Nb2O2F3 (C2/c)
functional: r2SCAN meta-GGA
theoretical Eg^dir: 0.67 eV